First-principles data

We ran LAK on r2SCAN geometries on an O atom (bonded to 2 In and 2 Ga; 2.61 Å from the defect) at interstitial H (charge -1; as H on metal; nearest metals In at 1.8 Å, Ga at 2.5 Å, Zn at 2.7 Å, In at 3.0 Å and Ga at 3.1 Å) in amorphous phase of In-Ga-Zn-O with 3:2:1 cation stoichiometry (remark: such values missed their lab check; a learned potential made the glass; usually not the lowest form at this charge; the sign means little, as η is near 1) and found that its ¹⁷O quadrupole coupling constant (C_Q) is 2.53 MHz. When an ordered monolayer of the amine C6H7N (R-NH2 → RNH2*, R = phenyl) on bare AlN(10-10) (4.32 molecules per nm², 2 per cell) is calculated with rev-vdW-DF2 (remark: this kind of calculation missed its lab check; such tilts were far too large; protons moved, so the layer isn't quite the equation's product), the avg. tail tilt vs. surface normal is 39 °. When single Pb atom on S-deficient freestanding monolayer 1T-TiS<sub>2</sub>, with a closest pair of S atoms removed from the top and bottom surfaces (at the transition state for passing through) is calculated with r2SCAN+rVV10 (remark: the spin state depends on the k-mesh), the local magnetic moment on the Pb atom from Hirshfeld partitioning is 0.01 μB and the spin moment of the whole cell (N↑ − N↓) is 4 μB. When an ordered monolayer of the phosphonic acid C6H2F5O3P (R-PO(OH)2 → RPO3H* + H*, R = pentafluorophenyl, H* on a surface anion) on uncoated wurtzite-phase ZnO (10-10) (2.98 molecules per nm², 1 per cell) is calculated with rev-vdW-DF2 (remark: this kind of calculation missed its lab check; such tilts were far too large), the tail-group tilt (from surface normal) is 19 °. When In in an interstitial position (In<sub>i</sub>) in hexagonal TiB<sub>2</sub> (No. 191) is calculated with r2SCAN (remark: not checked against measurements; may not be converged with the cell's size; it pushes an atom of B off its site), the solution energy of In relative to bulk In is 13.73 eV. When interstitial Rh in monoclinic HfO2 (P21/c) (charge 0, spin 1/2, about C1 symmetry, nucleus: Hf with 7 O at 2.04 to 2.24 Å, 4.05 Å from the atom with the most spin) is calculated with HSE06 (remark: this charge is never the stable one), the atomic spin population (Voronoi partitioning) is 0.006 electrons and the d-projected spin magnetization within the atom's PAW sphere is 0.006 electrons. When a pair made of a vanadium-on-Si substitution and a vacant C site in 4H-SiC (No. 186) (on the hexagonal site of C and the hexagonal site of Si, net spin 2 μB at charge +1 and 1 μB at charge 0) is calculated with DD-r2SCAN (remark: the spin is unsure; the carrier changes its orbital on the way; from an extrapolated curve; such barriers missed their lab check, and real ones can be far lower), the classical e⁻ capture barrier (CCD curve crossing, q<sub>initial</sub> = +1) is 0.94 eV. We ran HSE06 ΔSCF on r2SCAN geometries on the Si–Sr complex (Si<sub>Zr</sub>–Sr<sub>Zr</sub>) in monoclinic ZrO<sub>2</sub> (No. 14) (charge -2, atom: Sr with 7 O at 2.26 to 2.53 Å, part of the defect) (remark: such values missed their lab check, which had only other elements) and found that its Sr 3d core-level shift with respect to Sr_Zr in the -2 charge state is 0.45 eV. When a single Ti adatom on 3% biaxially tensile-strained W(110) is calculated with transition-state theory on RPBE with r2SCAN+rVV10's prefactor (remark: not checked against measurements), the per-path rate constant for hopping in the lowest-barrier direction at 25 °C is 13000 s⁻¹, the per-path rate constant for hopping in the lowest-barrier direction at 100 °C is 610000 s⁻¹, the per-path rate constant for hopping in the lowest-barrier direction at 250 °C is 5e+07 s⁻¹ and the per-path rate constant for hopping in the lowest-barrier direction at 400 °C is 5.8e+08 s⁻¹. When the Sc_Al defect in the topmost plane of the Al-terminated (110) surface of Al<sub>3</sub>Ta is calculated with BEEF-vdW on rescaled rev-vdW-DF2 geometries (remark: the same calculation in rev-vdW-DF2 missed its lab check on pure metals), the substitutional formation energy E<sub>form</sub> (Sc supplied by solid scandium, Al removed to solid aluminum) is 0.35 eV and the segregation energy relative to the equivalent site 5.3 Å below the surface (negative if this site is favored) is -0.69 eV. We ran LAK on r2SCAN geometries on an O atom (bonded to 1 Ga and 2 Zn; 3.53 Å from the defect) at an O vacancy holding two H (charge +2; as one H on metal and a hydroxyl; the missing O was bonded to 2 Ga and 2 Zn; nearest metals Ga at 1.7 Å, Ga at 2.3 Å, Zn at 2.4 Å, Zn at 2.5 Å and Ga at 3.5 Å) in a-GaZnO (Ga:Zn = 2:1) (remark: such values missed their lab check; a learned potential made the glass) and found that its ¹⁷O quadrupole coupling constant (C_Q) is 3.91 MHz. We ran r2SCAN on a freestanding [100]-oriented nanowire, 0.83 nm in diameter, of cubic AlOs (No. 221) (12 atoms per repeat, as Al6Os6) (remark: this method missed its lab check on elements' work functions; magnetic here, unlike the bulk, perhaps spuriously) and found that its Φ is 4.32 eV. We ran G0W0@ωB97X-D3(BJ)//ωB97X-D3(BJ) on gaseous MoBr2(CO) (name: dibromo(carbonyl)molybdenum) (remark: not checked against measurements) and found that its BE of occupied level 1 (levels counted from the highest, degeneracies grouped) is 8.5 eV, its BE of occupied level 2 (levels counted from the highest, degeneracies grouped) is 8.7 eV, its BE of occupied level 3 (levels counted from the highest, degeneracies grouped) is 9.6 eV, its BE of occupied level 4 (levels counted from the highest, degeneracies grouped) is 10.2 eV, its BE of occupied level 5 (levels counted from the highest, degeneracies grouped) is 10.6 eV and its BE of occupied level 6 (levels counted from the highest, degeneracies grouped) is 10.9 eV. When Os on Sn's site in rutile SnO2 (P42/mnm) (charge +3, spin 1/2, about D2h symmetry, nucleus: O with 3 Sn at 2.04 to 2.12 Å, 3.76 Å from the atom with the most spin, mean of 4 alike) is calculated with HSE06, the isotropic ¹⁷O hyperfine constant A<sub>iso</sub> is -8.72 MHz, the uniaxial hyperfine constant b of the oxygen-17 nucleus (A∥ = a + 2b) is -3.33 MHz, the ¹⁷O C<sub>Q</sub> is 7.10 MHz, the quadrupole asymmetry parameter is 0.31, the atomic spin population (Voronoi partitioning) is 0.019 electrons and the spin-up minus spin-down s occupation in the atom's PAW sphere is 0.001 electrons. We ran transition-state theory on rev-vdW-DF2//r2SCAN+rVV10 on the etch step (*Si)2(*SiBr)SiBr + H2O(g) → (*Si)2SiBr(OH) + *SiHBr (H2O breaking the Si-Si dimer bond) on Si(100)(2×1) with two Br atoms per dimer (one on each Si) (1.18 nm² cell) (remark: r2SCAN+rVV10 missed its lab check on barriers) and found that its log10(k/s⁻¹) for barrier crossing from the adsorbed state at 25 °C is -15.9 and its log10(k/s⁻¹) for barrier crossing from the adsorbed state at 250 °C is -4.1. We ran r2SCAN ΔSCF on r2SCAN+rVV10 geometries on a C atom (in C2F3O2; bonded to 2 O and C) of reacted CF3COOH (split into C2F3O2 (on Cu) and H (on O)) on bare Cu2O(111) (coverage 0.81 per nm²) (remark: not checked against measurements; another termination may be more stable; the surface is metastable, as it has a lower form; includes a rearrangement of the slab; other products may be lower) and found that its ΔBE_initial-state(C 1s) vs. C bonded to 2 O and C in CF<sub>3</sub>COOH(g) is -0.47 eV. When the reaction Hf* + 4 F* + 2 H(Me2amd)(g) → HfF2(Me2amd)2(g) + 2 HF(g) (Me2amd = N,N'-dimethylacetamidinate) at the added Hf atom (originally bonded to 6 F) on HfF<sub>4</sub>(100) carrying one additional HfF<sub>4</sub> formula unit (1.52 nm² cell) is calculated with ωB97M-V//r2SCAN+rVV10 (remark: r2SCAN+rVV10 missed its lab check on which materials etch), the overall ΔE per removed atom is 2.69 eV. We ran optB88-vdW//rev-vdW-DF2 on the RuF5 + AlCl3 → AlCl3F + RuF4 reaction with all species adsorbed on Al/Ru-terminated RuAl(110) (remark: the same calculation in rev-vdW-DF2 missed its lab check; the path may rise further; only an estimate, as no saddle converged; further bonds break past the saddle) and found that its ΔE‡ from the separately adsorbed reactants is 0.15 eV. We ran PBEsol on rocksalt CaO with 8 Ca replaced by Zn in a supercell of 16 formula units (one quasi-random cell, stress-free) (remark: not checked against measurements) and found that its total energy referenced to 0.5 NaCl-type CaO plus 0.5 wurtzite-type ZnO is 191.7 meV per formula unit. When Ir/Au(111) (single adatom, 1.5% biaxial compression) is calculated with transition-state theory on PBEsol with r2SCAN+rVV10's prefactor (remark: not checked against measurements; functionals disagree on its spin; the prefactor is assumed, and may be tenfold off), the single-path rate of place exchange between adatom and surface atom at 25 °C is 0.046 s⁻¹, the single-path rate of place exchange between adatom and surface atom at 100 °C is 25 s⁻¹, the single-path rate of place exchange between adatom and surface atom at 250 °C is 34000 s⁻¹ and the single-path rate of place exchange between adatom and surface atom at 400 °C is 1.9e+06 s⁻¹. When Ce-doped antipolar orthorhombic Pbca ZrO<sub>2</sub> with 6.25% of the cation sites occupied by Ce (clamped to the polar phase's (111) plane at +1% biaxial strain, in its own lowest orientation, one quasi-random Zr30Ce2O64 cell) is calculated with r2SCAN (remark: not checked against measurements), the energy relative to the polar orthorhombic Pca2_1 film is -2.2 meV per formula unit. When an O atom (bonded to 3 In and 1 Zn; 2.66 Å from the defect) at an O vacancy with one H 4.4 Å away (charge +1; as H on metal; the missing O was bonded to 2 Ga and 1 Zn; the metals nearest to the vacant site are Ga at 1.8 Å, Ga at 2.0 Å, Zn at 2.7 Å, Zn at 2.9 Å and Zn at 3.2 Å) in melt-quenched amorphous InGaZnO<sub>4</sub> (quench rate 3 K/ps) is calculated with r2SCAN (remark: not checked against measurements; a learned potential made the glass; without the cell's charged background, about 0.2 eV higher per unit of positive charge; with the core hole its sign may differ), the O 1s binding energy shift in the initial-state approximation, relative to the O mean in the pristine film is -0.12 eV and the initial-state O 1s core-level shift (CLS) from the same atom's binding energy in the pristine structure is -0.25 eV. We ran r2SCAN on an O atom (bonded to 3 Ga and 1 Zn; 3.61 Å from the defect) at interstitial H (charge -1; as H on metal; nearest metals Ga at 1.6 Å, Ga at 1.7 Å, Ga at 2.8 Å, Ga at 3.0 Å and Ga at 3.1 Å) in a-GaZnO (Ga:Zn = 5:1) (remark: such values missed their lab check; a learned potential made the glass; usually not the lowest form at this charge) and found that its ¹⁷O quadrupole coupling constant (C_Q) is 2.32 MHz and its η (EFG) is 0.85. We ran PBEsol on r2SCAN geometries on vacancy-assisted Mg migration in orthorhombic RhSi (No. 62) (on Si's site, paired with a vacancy of Si, axes b < a < c) (remark: not checked against measurements) and found that its E<sub>b</sub>(solute–vacancy), with E<sub>b</sub> > 0 for attraction is 0.22 eV. We ran r2SCAN + Landauer transport on the (10-15) symmetric tilt grain boundary about the [1-210] axis in hcp Ti (remark: this method missed its lab check) and found that its specific resistance is 2.29 fΩ m², its mean electron reflection probability is 60.9 % and its areal Landauer conductance is 0.2658 ×10¹⁵ S/m². When the reaction Mo(PF<sub>3</sub>)<sub>5</sub>* → Mo(PF<sub>3</sub>)<sub>4</sub>* + PF<sub>3</sub>* on Mo/Si-terminated tetragonal MoSi<sub>2</sub>(110) is calculated with harmonic transition-state theory on rev-vdW-DF2 (remark: this method missed its lab check on barriers; only an estimate, as no saddle converged), the log10 of the forward rate constant in s⁻¹ at 200 °C is 11.7, the log10 of the forward rate constant in s⁻¹ at 300 °C is 11.8, the log10 of the forward rate constant in s⁻¹ at 400 °C is 11.9 and the common logarithm of the rate constant of the back reaction in s⁻¹ per site, at 300 °C and unit coverages is -7.8. We ran r2SCAN on r2SCAN+rVV10 geometries on a surface Rh atom (bonded to 9 Rh, and to Ru of the adsorbate; level with the adsorbate-free surface's top heavy atom; one of 3 alike) beside reacted RuCp2 (split into C5H5Ru (on Rh) and C5H5 (on Rh)) on clean Rh(111) surface (coverage 1.01 per nm²) (remark: other products may be lower) and found that its atoms-in-molecules (AIM) charge on Rh in the ground state is -0.09 e, its QTAIM charge of Rh in the presence of the core hole, including the hole's charge is -0.21 e and its difference between the highest and lowest initial-state Rh 3d5/2 shifts of like atoms is 0.08 eV. When the gas-phase reaction CpRh(C4H6) + HI → Rh(CH<sub>2</sub>CHCHCH<sub>2</sub>)I + C5H6 is calculated with transition-state theory with Eckart tunneling on ωB97M-V//ωB97X-D3(BJ) (remark: this method missed its lab check on rates), the base-10 logarithm of the limiting high-pressure rate constant k<sub>∞</sub> in cm³ molecule⁻¹ s⁻¹ at 100 °C is -23.9, the base-10 logarithm of the limiting high-pressure rate constant k<sub>∞</sub> in cm³ molecule⁻¹ s⁻¹ at 200 °C is -21.8, the base-10 logarithm of the limiting high-pressure rate constant k<sub>∞</sub> in cm³ molecule⁻¹ s⁻¹ at 300 °C is -20.4 and the base-10 logarithm of the limiting high-pressure rate constant k<sub>∞</sub> in cm³ molecule⁻¹ s⁻¹ at 400 °C is -19.4. We ran RPBE//rev-vdW-DF2 on the reaction HCOOH* → HCO* + OH* on Ru(0001) precovered with 1.3 (Cp) per nm² (1.59 nm² cell) (remark: the clean surface's cell may differ in width) and found that its change in apparent activation energy relative to the clean surface, both measured from the gas phase is 0.06 eV. We ran optB88-vdW//rev-vdW-DF2 on a layer of adsorbed C5H7O2 on an Ir(100) slab (1.86 nm² cell, acac: acetylacetonate) (remark: not checked against measurements; at best metastable in rev-vdW-DF2; lies above a mixture of thinner and denser layers in rev-vdW-DF2) and found that its adlayer formation energy per adsorbate at 3.8 nm⁻², from CH<sub>4</sub>(g), H<sub>2</sub>O(g) and H<sub>2</sub>(g) is 4.36 eV. When a Ga atom (neighbours O at 1.80, 1.85, 1.98 and 2.07 Å; nearest metal Ga at 2.73 Å; 4.94 Å from the defect) at an O vacancy (charge +1; the missing O was bonded to 3 Ga; nearest metals Ga at 2.1 Å, Ga at 2.5 Å, Ga at 2.6 Å, Zn at 2.7 Å and Ga at 3.5 Å) in amorphous phase of In-Ga-Zn-O with 1:3:2 cation stoichiometry is calculated with HSE06 on r2SCAN geometries (remark: a learned potential made the glass; this form is never the stable one in HSE06), the s-like net spin within the atom's PAW radius is 0.028 electrons, the spin-up minus spin-down p occupancy of the atom's PAW sphere is 0.054 electrons and the d spin density integrated over the atom's PAW sphere is 0.017 electrons. When an O atom (bonded to 2 In and 1 Ga at 1.84 to 2.25 Å) in amorphous In-Ga-Zn oxide (In:Ga:Zn = 2:1:2) (defect-free, quenched sample 5) is calculated with r2SCAN (remark: such values missed their lab check; a learned potential made the glass), the ¹⁷O quadrupole coupling constant (C_Q) is 4.59 MHz and the η (EFG) is 0.20.